Computed values

crystal & space group & case & method & optical absorption coefficient α at 589 nm [per μm] \\
\hline
potassium metaarsenate & Pbcn, no. 60 & gap: G0W0, wavelength: 589, thickness: 500 & r²SCAN with independent particles and G0W0's gap & 0.00 \\